DFT results

r²SCANh run on PbCu7In8S16 (I-4) finished: net moment = 0.00 μB per atom
r²SCAN run on FeHf4N2 (No. 63) (remark: the magnetic order is undecided) finished: net moment = 0.00 μB per atom
r²SCAN run on BNZr4 (No. 74) finished: net moment = 0.00 μB per atom
r²SCAN+D4 run on SSb4Se2 (No. 166) finished: net moment = 0.00 μB per atom
r²SCAN run on Er5Ge3N (No. 193) (remark: 4f moments left out) finished: net moment = 0.00 μB per atom
r²SCAN run on Na7Sr8Mn8SnH48 (Cm) (remark: the magnetic order is undecided) finished: net moment = 0.10 μB per atom
r²SCAN run on Ge2Ru2Tb (No. 139) (remark: 4f moments left out) finished: net moment = 0.00 μB per atom
r²SCAN run on Au6SnZn8 (No. 148) finished: net moment = 0.00 μB per atom